Computed values

HSE06 predicts that BaCuLaSe3 (#11) has a volume of 29.4 Å³ per atom. PET-OMat-S (machine-learned potential) gives Fe4GeMn2Si (#123) ((2,2) superlattice) a volume of 11.9 Å³ per atom.